First-principles data

| compound | system | method | remark | minimum log10 ratio of the uptake rate on Cu(111) to that on SiO₂ at 150 °C | minimum log10 ratio of the uptake rate on Cu(111) to that on SiO₂ at 250 °C | minimum log10 ratio of the uptake rate on Cu(111) to that on SiO₂ at 350 °C | upper end of the range of log10(rate on Cu(111) / rate on SiO₂) for uptake at 150 °C | upper end of the range of log10(rate on Cu(111) / rate on SiO₂) for uptake at 250 °C | upper end of the range of log10(rate on Cu(111) / rate on SiO₂) for uptake at 350 °C |
|---|---|---|---|---|---|---|---|---|---|
| pristine Cu(111) compared to a-SiO₂ with a surface OH density of 4.1 per nm² | initial uptake of methoxo(methyl)bis(methylcyclopentadienyl)hafnium after the inhibitor trimethoxy(propyl)silane (100 Pa; a full layer wherever it stays), precursor supplied at 10 Pa | transition-state theory on rev-vdW-DF2//r²SCAN+rVV10 (no better than guessing on published processes) | this method missed its lab check on sticking probabilities; first steps on ideal surfaces, not a film's selectivity; one patch of a glass that a learned potential made; the limits are for a further step that takes 1 s or no time; the reference surface relaxed to a lower form; the slab has a lower form; this approach missed its lab check on selectivity; uptake on Cu(111) may be too high | -11.7 | -10.0 | -8.3 | -3.4 | -3.3 | -2.7 |